Computed values

Calculations on the gas-phase dissociative electron attachment e⁻ + CoCl2(OMe2) → CoCl(OMe2)⁻ (as loosely held pieces) + Cl with B2GP-PLYP-D3(BJ)//ωB97X-D3(BJ) (remark: not checked against measurements) yield a minimum energy thermochemically required for the reaction at 0 K of 3.61 eV.
With CCSD(T)//ωB97X-D3(BJ), we obtain for the gas-phase ion-pair formation e⁻ + tBuCl → CH3CClCH3⁺ + CH3⁻ + e⁻ (parent molecule: tert-butyl chloride) (remark: not checked against measurements) a minimum energy thermochemically required for the reaction at 0 K of 10.92 eV.
With PBE0-D3(BJ)//ωB97X-D3(BJ), we obtain for the gas-phase dissociative electron attachment e⁻ + InMe(OAc) → In(OAc)⁻ + CH3 (remark: not checked against measurements) a minimum energy thermochemically required for the reaction at 0 K of 0.46 eV.
Calculations on the gas-phase dissociative electron attachment e⁻ + PbOF2 → PbOF⁻ + F with PBE0-D3(BJ)//ωB97X-D3(BJ) (remark: not checked against measurements) yield a minimum energy thermochemically required for the reaction at 0 K of -0.58 eV.
Calculations on electron-impact dissociative attachment of FeF₃ gas forming FeF₂ and F⁻ with CCSD(T)//ωB97X-D3(BJ) (remark: not checked against measurements) yield a minimum energy thermochemically required for the reaction at 0 K of 0.39 eV.
Calculations on the gas-phase dissociative electron attachment e⁻ + GaH2(OMe) → GaH2⁻ + OCH3 with r2SCAN-D4//ωB97X-D3(BJ) (remark: not checked against measurements) yield a minimum energy thermochemically required for the reaction at 0 K of 2.69 eV.
Calculations on electron-impact dissociative attachment of TaCl₄Br gas forming TaCl₄ and Br⁻ with ωB97M-V//ωB97X-D3(BJ) (remark: not checked against measurements) yield a minimum energy thermochemically required for the reaction at 0 K of -0.49 eV.
With B2GP-PLYP-D3(BJ)//ωB97X-D3(BJ), we obtain for GeBr₃⁺ formation from gas-phase GeFBr₃ (e⁻ + GeFBr₃ → GeBr₃⁺ + F + 2e⁻) (remark: not checked against measurements) a minimum energy thermochemically required for the reaction at 0 K of 12.99 eV.
With CCSD(T)//ωB97X-D3(BJ), we obtain for the gas-phase dissociative ionization e⁻ + AlCl(OiPr) → AlCl + OiPr⁺ (rearranged) + 2 e⁻ (remark: not checked against measurements) a minimum energy thermochemically required for the reaction at 0 K of 8.58 eV.
Calculations on the gas-phase ion-pair formation e⁻ + SnCl3(OPh) → SnCl3⁻ + OPh⁺ + e⁻ with r2SCAN-D4//ωB97X-D3(BJ) (remark: not checked against measurements) yield a minimum energy thermochemically required for the reaction at 0 K of 6.89 eV.
Calculations on dissociative electron ionisation of an isolated IF₆ molecule giving neutral IF₅, F⁺ and 2 outgoing electrons with ωB97M-V//ωB97X-D3(BJ) (remark: not checked against measurements) yield a minimum energy thermochemically required for the reaction at 0 K of 18.47 eV.
Calculations on the gas-phase dissociative ionization e⁻ + LaCl2(NMe2) → LaCl2 + NMe2⁺ + 2 e⁻ with CCSD(T)//ωB97X-D3(BJ) (remark: not checked against measurements; a ground state's spin is unsure; the ion is taken intact, though it has a lower isomer) yield a minimum energy thermochemically required for the reaction at 0 K of 12.75 eV.
Calculations on electron-impact dissociative attachment of InH₂F gas forming InH₂ and F⁻ with CCSD(T)//ωB97X-D3(BJ) (remark: not checked against measurements) yield a minimum energy thermochemically required for the reaction at 0 K of 1.79 eV.
With B2GP-PLYP-D3(BJ)//ωB97X-D3(BJ), we obtain for SbO₂⁺ formation from gas-phase SbO₂F (e⁻ + SbO₂F → SbO₂⁺ + F + 2e⁻) (remark: not checked against measurements; a ground state's spin is unsure) a minimum energy thermochemically required for the reaction at 0 K of 14.00 eV.
With PBE0-D3(BJ)//ωB97X-D3(BJ), we obtain for electron-impact dissociative attachment of CrO₂(OH) gas forming CrO(OH) and O⁻ (remark: not checked against measurements) a minimum energy thermochemically required for the reaction at 0 K of 3.02 eV.
With CCSD(T)//ωB97X-D3(BJ), we obtain for the gas-phase ion-pair formation e⁻ + HfCl3(NH3) → HfCl3⁻ + NH3⁺ + e⁻ (remark: not checked against measurements) a minimum energy thermochemically required for the reaction at 0 K of 9.69 eV.
With B2GP-PLYP-D3(BJ)//ωB97X-D3(BJ), we obtain for the gas-phase dissociative ionization e⁻ + MeN=CH2 → CH3NCH + H⁺ + 2 e⁻ (parent molecule: N-methylmethanimine) (remark: this method's mean absolute error is over its lab check's limit) a minimum energy thermochemically required for the reaction at 0 K of 17.58 eV.
Calculations on the gas-phase dissociative electron attachment e⁻ + ZnEt(NHtBu) → Zn(NHtBu)⁻ + C2H5 with ωB97M-V//ωB97X-D3(BJ) (remark: not checked against measurements) yield a minimum energy thermochemically required for the reaction at 0 K of 1.71 eV.
Calculations on the gas-phase DEA channel Co(SiCl₃)(CO) + e⁻ → Co(CO)⁻ + SiCl₃ with ωB97M-V//ωB97X-D3(BJ) (remark: not checked against measurements; spin-contaminated) yield a minimum energy thermochemically required for the reaction at 0 K of 2.51 eV.
Calculations on the gas-phase dissociative ionization e⁻ + InMeI → InMe + I⁺ + 2 e⁻ with ωB97M-V//ωB97X-D3(BJ) (remark: not checked against measurements) yield a minimum energy thermochemically required for the reaction at 0 K of 11.91 eV.
Calculations on the gas-phase dissociative electron attachment e⁻ + GeHF3 → GeHF2 + F⁻ with PBE0-D3(BJ)//ωB97X-D3(BJ) (remark: not checked against measurements) yield a minimum energy thermochemically required for the reaction at 0 K of 2.06 eV.
With PBE0-D3(BJ)//ωB97X-D3(BJ), we obtain for the gas-phase dissociative ionization e⁻ + SH(OMe) → S(OMe)⁺ + H + 2 e⁻ (remark: not checked against measurements) a minimum energy thermochemically required for the reaction at 0 K of 11.99 eV.
Calculations on the gas-phase dissociative electron attachment e⁻ + nPr → C2H4 + CH3⁻ (parent molecule: propyl radical) with ωB97M-V//ωB97X-D3(BJ) (remark: not checked against measurements) yield a minimum energy thermochemically required for the reaction at 0 K of 0.96 eV.
Calculations on the gas-phase dissociative electron attachment e⁻ + InH2(OEt) → InH2⁻ + OEt with r2SCAN-D4//ωB97X-D3(BJ) (remark: not checked against measurements; a structure keeps a stray imaginary mode) yield a minimum energy thermochemically required for the reaction at 0 K of 1.79 eV.
Calculations on the gas-phase dissociative ionization e⁻ + GeMe3I → GeMe3 + I⁺ + 2 e⁻ with ωB97M-V//ωB97X-D3(BJ) (remark: not checked against measurements) yield a minimum energy thermochemically required for the reaction at 0 K of 13.44 eV.
Calculations on the gas-phase dissociative electron attachment e⁻ + GaMe2(iPr) → GaMe2⁻ + iPr with r2SCAN-D4//ωB97X-D3(BJ) (remark: not checked against measurements) yield a minimum energy thermochemically required for the reaction at 0 K of 1.64 eV.
Calculations on the gas-phase dissociative ionization e⁻ + Ir(Me-amd)(CO)2 → Ir(Me-amd)(CO) + CO⁺ + 2 e⁻ (Me-amd: N,N'-dimethylacetamidinato) with r2SCAN-D4//ωB97X-D3(BJ) (remark: not checked against measurements) yield a minimum energy thermochemically required for the reaction at 0 K of 16.95 eV.
Calculations on electron-impact dissociative attachment of SnF₂Br₂ gas forming SnFBr₂ and F⁻ with B2GP-PLYP-D3(BJ)//ωB97X-D3(BJ) (remark: not checked against measurements) yield a minimum energy thermochemically required for the reaction at 0 K of 1.14 eV.
Calculations on the gas-phase dissociative ionization e⁻ + PdF4 → PdF3⁺ + F + 2 e⁻ with r2SCAN-D4//ωB97X-D3(BJ) (remark: not checked against measurements; a ground state's spin is unsure) yield a minimum energy thermochemically required for the reaction at 0 K of 14.52 eV.
With B2GP-PLYP-D3(BJ)//ωB97X-D3(BJ), we obtain for the gas-phase dissociative ionization e⁻ + IrO2I2 → IrOI2⁺ + O + 2 e⁻ (remark: not checked against measurements; spin-contaminated; a ground state's spin is unsure) a minimum energy thermochemically required for the reaction at 0 K of 11.87 eV.
Calculations on the gas-phase dissociative electron attachment e⁻ + iPr → CMe2 + H⁻ (parent molecule: isopropyl radical) with ωB97M-V//ωB97X-D3(BJ) (remark: not checked against measurements; a ground state's spin is unsure) yield a minimum energy thermochemically required for the reaction at 0 K of 3.54 eV.
Calculations on AsI₂⁺ formation from gas-phase AsI₃ (e⁻ + AsI₃ → AsI₂⁺ + I + 2e⁻) with CCSD(T)//ωB97X-D3(BJ) (remark: not checked against measurements) yield a minimum energy thermochemically required for the reaction at 0 K of 9.79 eV.